First-principles data

Sn$_4$Cu$_3$AgCa$_2$ (No. 21), Zr incorporated on the Ca sublattice, 1 of 6 replaced by GGA-PBEsol (remark: doubtful) => substitution energy E$_{sub}$ 1.4 eV
In5Ga2Te5Se2 (Cm) by GGA-PBEsol => electronic DOS in a window of about ±0.4 eV centered on the Fermi energy 0.410 states/eV per atom
Zn$_2$Hg$_3$CdTe$_6$ (No. 6) by r²SCAN => lattice parameter a 7.860 Å, lattice constant b 4.529 Å, c 11.11 Å
Ga$_8$Cu$_3$Pd$_2$ (No. 65), (010) surface, thickness t = 6.1 Å by HSE => calculated E$_g$ 0.0 eV